First-principles data

Task: estimate the HSE result for a Ti dopant on an Al site adjacent to a Si dopant on an Al site in aluminium nitride (most stable geometry for each charge state) (remark: not checked against measurements).
Answer: relaxation volume ΔV$_{rel}$ of the 0 charge state 3.3 Å3, biaxial strain coefficient of the formation energy, (001) plane, tensile strain positive, charge state q = 0 -142 meV/%, rate of change of the formation energy with uniaxial-stress tensile strain along [100], q = 0, lowest value over orientations -70 meV/% and rate of change of the formation energy with uniaxial-stress tensile strain along [100], q = 0, highest value over orientations -38 meV/%

Q: What does r²SCAN give for a Ti dopant on a Si site adjacent to a Mg dopant on a Si site in 4H-carborundum (space group No. 186) (most stable geometry for each charge state) (remark: not checked against measurements)?
A: The relaxation volume for q = -1, E$_{F}$ at the VBM is 12.9 Å3, the relaxation volume ΔV$_{rel}$ of the -1 charge state, Fermi energy at the conduction band edge is 12.5 Å3, the dE_f/dε_∥ ((001) biaxial strain, tension positive, charge state -1, E$_{F}$ = E$_{VBM}$) is -292 meV/%, the rate of change of the formation energy with uniaxial-stress tensile strain along [100], q = -1, Fermi energy at the valence band edge, lowest value over orientations is -160 meV/% and the maximum strain derivative of the defect formation energy over orientations, uniaxial tension along [100], charge state -1, Fermi level at the VBM is -94 meV/%.

Task: estimate the r²SCAN result for a Ta dopant on a Hf site adjacent to a La dopant on a Hf site in hafnium zirconate (space group No. 7) (ordered alloy, ground-state structure in each charge state) (remark: not checked against measurements).
Answer: relaxation volume for q = -1, E$_{F}$ at the VBM 13.5 Å3 and relaxation volume ΔV$_{rel}$ of the -1 charge state, Fermi energy at the conduction band edge 11.5 Å3

Task: estimate the HSE result for a Nb dopant on a Hf site adjacent to a Ba dopant on a Hf site in monoclinic hafnium dioxide (most stable geometry for each charge state) (remark: not checked against measurements).
Answer: relaxation volume for q = -2, E$_{F}$ at the VBM 17.2 Å3 and relaxation volume ΔV$_{rel}$ of the -2 charge state, Fermi energy at the conduction band edge 17.1 Å3